| Formula | Space group | Functional | Result |
|---|---|---|---|
| trigonal VWSi2C4 | P3m1, No. 156 | GGA-PBEsol | stiffness matrix element C33 439.0 GPa; stiffness matrix element C44 65.44 GPa; Poisson's ratio (Hill) 0.314; longitudinal sound velocity v_l (polycrystalline) 7.526 km/s; transverse acoustic velocity v_T in polycrystalline form 3.922 km/s; Debye characteristic temperature from elastic data 586.7 K |
| tetragonal SrZn3Al4 | P4/mmm, No. 123 | GGA-PBEsol | stiffness matrix element C33 121.5 GPa; stiffness matrix element C44 48.64 GPa; Poisson's ratio (Hill) 0.246; longitudinal sound velocity v_l (polycrystalline) 5.353 km/s; transverse acoustic velocity v_T in polycrystalline form 3.108 km/s; Debye characteristic temperature from elastic data 385.6 K |
| tetragonal KSr3Zn2 | P4mm, No. 99 | GGA-PBEsol | stiffness matrix element C33 23.30 GPa; stiffness matrix element C44 7.48 GPa; Drude plasma energy ħω_p averaged over directions 3.073 eV; ab-plane unscreened plasma frequency 3.265 eV; Drude plasma frequency for light polarized along c 2.646 eV; ρ_0λ averaged over transport directions 21.68 10⁻¹⁶ Ω m² |
| tetragonal Pt4Ta3Nb | I4/mmm, No. 139 | GGA-PBEsol | stiffness matrix element C33 457.6 GPa; stiffness matrix element C44 171.6 GPa; Poisson's ratio (Hill) 0.290; longitudinal sound velocity v_l (polycrystalline) 4.891 km/s; transverse acoustic velocity v_T in polycrystalline form 2.661 km/s; Debye characteristic temperature from elastic data 351.7 K |
| Sr2PtSe | P4/mmm | GGA-PBEsol | stiffness matrix element C33 109.1 GPa; stiffness matrix element C44 16.50 GPa; Poisson's ratio (Hill) 0.274; longitudinal sound velocity v_l (polycrystalline) 3.526 km/s; transverse acoustic velocity v_T in polycrystalline form 1.968 km/s; Debye characteristic temperature from elastic data 213.1 K |
| hexagonal LaSH | P63/mmc, No. 194 | r²SCAN | stiffness matrix element C33 131.9 GPa; stiffness matrix element C44 54.23 GPa; Poisson's ratio (Hill) 0.225; longitudinal sound velocity v_l (polycrystalline) 5.468 km/s; transverse acoustic velocity v_T in polycrystalline form 3.258 km/s; Debye characteristic temperature from elastic data 408.6 K |
| PtS-type PtO | - | GGA-PBEsol | stiffness matrix element C33 356.3 GPa; stiffness matrix element C44 38.50 GPa; maximum zone-centre vibrational frequency of the computational cell 639.3 cm⁻¹; Poisson's ratio (Hill) 0.412; longitudinal sound velocity v_l (polycrystalline) 4.415 km/s; transverse acoustic velocity v_T in polycrystalline form 1.710 km/s |
| tetragonal MgCdSe2 | I-42d, No. 122 | r²SCAN | stiffness matrix element C33 63.82 GPa; stiffness matrix element C44 24.14 GPa; Poisson's ratio (Hill) 0.353; longitudinal sound velocity v_l (polycrystalline) 4.046 km/s; transverse acoustic velocity v_T in polycrystalline form 1.928 km/s; Debye characteristic temperature from elastic data 213.9 K |
| tetragonal LaScAuSi2 | I-4m2, No. 119 | GGA-PBEsol | stiffness matrix element C33 155.7 GPa; stiffness matrix element C44 51.48 GPa; Drude plasma energy ħω_p averaged over directions 2.773 eV; ab-plane unscreened plasma frequency 2.354 eV; Drude plasma frequency for light polarized along c 3.463 eV; ρ_0λ averaged over transport directions 22.59 10⁻¹⁶ Ω m² |
| trigonal CsNa2ScP2O8 | P-3m1, No. 164 | GGA-PBEsol | stiffness matrix element C33 74.74 GPa; stiffness matrix element C44 45.58 GPa; Poisson's ratio (Hill) 0.249; longitudinal sound velocity v_l (polycrystalline) 5.908 km/s; transverse acoustic velocity v_T in polycrystalline form 3.414 km/s; Debye characteristic temperature from elastic data 472.8 K |
| TaAu2 | P63/mmc | GGA-PBEsol | stiffness matrix element C33 336.9 GPa; stiffness matrix element C44 33.94 GPa; Poisson's ratio (Hill) 0.390; longitudinal sound velocity v_l (polycrystalline) 3.863 km/s; transverse acoustic velocity v_T in polycrystalline form 1.641 km/s; Debye characteristic temperature from elastic data 213.8 K |
| La2PtNiN | P4/mmm | GGA-PBEsol | stiffness matrix element C33 247.5 GPa; stiffness matrix element C44 22.65 GPa; Poisson's ratio (Hill) 0.355; longitudinal sound velocity v_l (polycrystalline) 4.185 km/s; transverse acoustic velocity v_T in polycrystalline form 1.982 km/s; Debye characteristic temperature from elastic data 248.7 K |
| trigonal PtCu2Al2 | P3m1, No. 156 | GGA-PBEsol | stiffness matrix element C33 291.0 GPa; stiffness matrix element C44 48.37 GPa; Poisson's ratio (Hill) 0.320; longitudinal sound velocity v_l (polycrystalline) 5.009 km/s; transverse acoustic velocity v_T in polycrystalline form 2.578 km/s; Debye characteristic temperature from elastic data 352.3 K |
| rhombohedral Rb3YCl6 | R-3, No. 148 | GGA-PBEsol | stiffness matrix element C33 16.68 GPa; stiffness matrix element C44 5.25 GPa; Poisson's ratio (Hill) 0.340; longitudinal sound velocity v_l (polycrystalline) 2.823 km/s; transverse acoustic velocity v_T in polycrystalline form 1.392 km/s; Debye characteristic temperature from elastic data 142.7 K |
| trigonal ScGa3N3As | P3m1, No. 156 | GGA-PBEsol | stiffness matrix element C33 189.8 GPa; stiffness matrix element C44 46.34 GPa; Poisson's ratio (Hill) 0.326; longitudinal sound velocity v_l (polycrystalline) 5.977 km/s; transverse acoustic velocity v_T in polycrystalline form 3.035 km/s; Debye characteristic temperature from elastic data 415.2 K |
| tetragonal BaLaZr2O5 | P4/mmm, No. 123 | GGA-PBEsol | stiffness matrix element C33 190.3 GPa; stiffness matrix element C44 54.11 GPa; Poisson's ratio (Hill) 0.280; longitudinal sound velocity v_l (polycrystalline) 6.097 km/s; transverse acoustic velocity v_T in polycrystalline form 3.368 km/s; Debye characteristic temperature from elastic data 452.7 K |